First-principles data

## RuCoAl [F-43m], neutral Ru vacancy, 24-atom cell
PBEsol+DMFT results
maximum long-time d-shell magnetic moment in the paramagnetic phase: 0.924 Bohr magnetons
highest instantaneous on-site magnetic moment of the d electrons: 1.703 Bohr magnetons

## Ti3Bi [Pm-3n, no. 223]
PBEsol+DMFT results
maximum long-time d-shell magnetic moment in the paramagnetic phase: 0.381 Bohr magnetons
highest instantaneous on-site magnetic moment of the d electrons: 1.719 Bohr magnetons

## FeCo2Ni2 [R3m, no. 160]
PBEsol+DMFT results
maximum long-time d-shell magnetic moment in the paramagnetic phase: 1.798 Bohr magnetons
highest instantaneous on-site magnetic moment of the d electrons: 2.389 Bohr magnetons
quasiparticle mass enhancement: 2.720

## Cr3CAs [Cmcm, no. 63], (110) surface, 8.4-Å-thick slab
PBEsol+DMFT results
remark: not the ground state
maximum long-time d-shell magnetic moment in the paramagnetic phase: 3.897 Bohr magnetons
highest instantaneous on-site magnetic moment of the d electrons: 4.056 Bohr magnetons

## TiCu3Al2 [P63/mmc], (10-10) surface, 3.5 Å film
PBEsol+DMFT results
maximum long-time d-shell magnetic moment in the paramagnetic phase: 0.609 Bohr magnetons
highest instantaneous on-site magnetic moment of the d electrons: 1.767 Bohr magnetons
quasiparticle mass enhancement: 1.369

## Ni3C [R-3c, no. 167]
PBEsol+DMFT results
maximum long-time d-shell magnetic moment in the paramagnetic phase: 0.063 Bohr magnetons
highest instantaneous on-site magnetic moment of the d electrons: 1.050 Bohr magnetons
quasiparticle mass enhancement: 1.345

## Mn3B2 [P4/mbm, no. 127], (101) surface, 3.8-Å-thick slab
PBEsol+DMFT results
maximum long-time d-shell magnetic moment in the paramagnetic phase: 3.296 Bohr magnetons
highest instantaneous on-site magnetic moment of the d electrons: 3.516 Bohr magnetons

## D03 Fe3Ga [Fm-3m, no. 225], Ni_Ga center, substituted fraction x = 1/8
PBEsol+DMFT results
maximum long-time d-shell magnetic moment in the paramagnetic phase: 2.384 Bohr magnetons
highest instantaneous on-site magnetic moment of the d electrons: 2.652 Bohr magnetons

## Y2TaNbN4O2 [Pm, no. 6]
PBEsol+DMFT results
maximum long-time d-shell magnetic moment in the paramagnetic phase: 0.045 Bohr magnetons
highest instantaneous on-site magnetic moment of the d electrons: 1.479 Bohr magnetons

## Co5Te6 [R-3, no. 148], (10-11) surface, 10.8-Å-thick slab
PBEsol+DMFT results
maximum long-time d-shell magnetic moment in the paramagnetic phase: 0.644 Bohr magnetons
highest instantaneous on-site magnetic moment of the d electrons: 1.479 Bohr magnetons
quasiparticle mass enhancement: 1.666

## Fe2NiZnN [P4/mmm, no. 123], Mn_Ni center, 16.7% Mn doping
PBEsol+DMFT results
maximum long-time d-shell magnetic moment in the paramagnetic phase: 2.953 Bohr magnetons
highest instantaneous on-site magnetic moment of the d electrons: 3.260 Bohr magnetons

## V2Mn3Ru3 [R3m, no. 160]
PBEsol+DMFT results
maximum long-time d-shell magnetic moment in the paramagnetic phase: 3.479 Bohr magnetons
highest instantaneous on-site magnetic moment of the d electrons: 3.669 Bohr magnetons

## Ti4MnAu3 [P4/mmm], neutral Ti-on-Au antisite (12-fold site), 32-atom cell
PBEsol+DMFT results
maximum long-time d-shell magnetic moment in the paramagnetic phase: 0.414 Bohr magnetons
highest instantaneous on-site magnetic moment of the d electrons: 1.808 Bohr magnetons

## Ta2MoCrN4 [P-6m2], Cu substituting for Cr, 1 in 4
PBEsol+DMFT results
maximum long-time d-shell magnetic moment in the paramagnetic phase: 2.664 Bohr magnetons
highest instantaneous on-site magnetic moment of the d electrons: 3.070 Bohr magnetons

## Mn2AgSnSe4 [I-42m, no. 121], neutral V_Sn center, simulation box of 32 atoms
PBEsol+DMFT results
maximum long-time d-shell magnetic moment in the paramagnetic phase: 4.392 Bohr magnetons
highest instantaneous on-site magnetic moment of the d electrons: 4.445 Bohr magnetons

## La3Co3Sb [P63/m, no. 176], Bi_Sb center, substituted fraction x = 1/4
PBEsol+DMFT results
maximum long-time d-shell magnetic moment in the paramagnetic phase: 0.629 Bohr magnetons
highest instantaneous on-site magnetic moment of the d electrons: 1.553 Bohr magnetons

## FeAl [Pm-3m], Sb substituting for Al, 1 in 16
PBEsol+DMFT results
maximum long-time d-shell magnetic moment in the paramagnetic phase: 0.567 Bohr magnetons
highest instantaneous on-site magnetic moment of the d electrons: 1.716 Bohr magnetons

## Tl2RuCl2Br4 [C2/m], (110) surface, 11.3 Å film
PBEsol+DMFT results
maximum long-time d-shell magnetic moment in the paramagnetic phase: 1.714 Bohr magnetons
highest instantaneous on-site magnetic moment of the d electrons: 2.115 Bohr magnetons

## V2NbMoTe8 [Pmm2, no. 25]
PBEsol+DMFT results
maximum long-time d-shell magnetic moment in the paramagnetic phase: 0.906 Bohr magnetons
highest instantaneous on-site magnetic moment of the d electrons: 2.065 Bohr magnetons
quasiparticle mass enhancement: 1.719

## Fe3Al [I4/mmm], (100) surface, 4.0 Å film
PBEsol+DMFT results
maximum long-time d-shell magnetic moment in the paramagnetic phase: 1.881 Bohr magnetons
highest instantaneous on-site magnetic moment of the d electrons: 2.408 Bohr magnetons

## Sc2Co3Al [R-3m, no. 166]
PBEsol+DMFT results
maximum long-time d-shell magnetic moment in the paramagnetic phase: 0.258 Bohr magnetons
highest instantaneous on-site magnetic moment of the d electrons: 1.434 Bohr magnetons

## ScNb2B6 [P6/mmm], (10-10) surface, 4.6 Å film
PBEsol+DMFT results
maximum long-time d-shell magnetic moment in the paramagnetic phase: 0.131 Bohr magnetons
highest instantaneous on-site magnetic moment of the d electrons: 1.698 Bohr magnetons
quasiparticle mass enhancement: 1.069

## TiSnSe2Te2 [P2/m, no. 10], neutral Sn_Ti center, simulation box of 24 atoms
PBEsol+DMFT results
maximum long-time d-shell magnetic moment in the paramagnetic phase: 0.084 Bohr magnetons
highest instantaneous on-site magnetic moment of the d electrons: 1.485 Bohr magnetons

## V2Pt9Zn [P4/mmm, no. 123], neutral v_Pt center (site 1 of 4), simulation box of 48 atoms
PBEsol+DMFT results
maximum long-time d-shell magnetic moment in the paramagnetic phase: 0.896 Bohr magnetons
highest instantaneous on-site magnetic moment of the d electrons: 2.030 Bohr magnetons